Computed values

monoclinic MgCd4HgSe3S3 (space group Cm, no. 8); r2SCAN; mean distance from Se to its 4 nearest neighbours: 2.634 Å; mean distance from S to its 4 nearest neighbours: 2.553 Å